First-principles data

compound, space group, system, functional, remark, result
monoclinic ZrO2, P21/c, Ca on Zr's site next to Mg on Zr's site, HSE06, the host may rearrange around Ca_Zr–Mg_Zr(-1), net spin magnetic moment m_s at defect charge -1 1 μB
trigonal LaAl2Ge2(10-10), "P-3m1, trigonal", "La termination above AlGe and, on the other side, AlGe termination above AlGe", r²SCAN, -, mean specific surface energy 0.97 J/m2; half the trace of the mean surface stress tensor (tensile positive) 0.7 N/m
luzonite-type In0.25Ga0.75N, -, "antisite Ga on the In sublattice, equilibrated with the crystal's decomposition phases", r2SCAN with HSE06 band edges, "Its formation energy is below zero at every Fermi level, so either the crystal takes up this defect in bulk, or a competing phase that would limit it isn't listed", formation energy with the Fermi level at midgap -0.35 eV
Ba4BiO6, R-3c, "(11-20) surface, ending in half a plane of Ba2Bi2 over 2 O", r²SCAN, -, surface energy σ 0.47 J/m2
rutile iridium oxide, -, isolated S impurity, r²SCAN, it replaces O; with a chemical potential of -1.42 eV for the replaced atom, ΔH_sol (elemental solute reference) 0.95 eV
monoclinic Mg(VO)2(PO4)2(010), "P21/c, monoclinic", "half a layer of O termination above V, from the bulk band edges", r2SCAN+U, -, conduction band minimum below the vacuum level 4.18 eV
hexagonal YPt2Sn(10-10), "P63/mmc, hexagonal", half a layer of Sn termination above YPt2, r²SCAN, -, surface energy σ 1.45 J/m2
népouite (nickel silicate hydroxide), "P31m, trigonal", -, r2SCAN+U+rVV10, -, local magnetic moment on Ni 1.71 μB
V2O5, Pnma, "V vacancy, site 4c at 0.37 0.25 0.02", r2SCAN+rVV10 with HSE06 band edges, further charges may be stable, charge-state transition level (3+/2+) referenced to the VBM 0.52 eV; charge-state transition level (3+/2+) under the CBM 3.04 eV; charge-state transition level (2+/0) referenced to the VBM 1.50 eV; charge-state transition level (2+/0) under the CBM 2.06 eV; charge-state transition level (0/−) referenced to the VBM 1.81 eV; charge-state transition level (0/−) under the CBM 1.75 eV
hexagonal Hf3Al3C5, "P63/mmc, hexagonal", isolated Ag impurity, r²SCAN, it replaces Al, enthalpy of solution at saturation 2.73 eV; change in volume on solute incorporation 6.3 Å³ per solute atom
zinc-blende boron arsenide, -, "diffusion of interstitial Pd, q = 0", HSE06, -, migration barrier in all three dimensions 1.09 eV
cubic ZrNi4Ag(100), "F-43m, cubic", half a layer of Ag termination above 2 Ni, r²SCAN, -, surface energy σ 2.34 J/m2